Computed values

- Mg2CdZnS4 (I-42m, no. 121), Bi_Cd defect, 1-in-4 replacement: PBEsol substitution energy 2.5 eV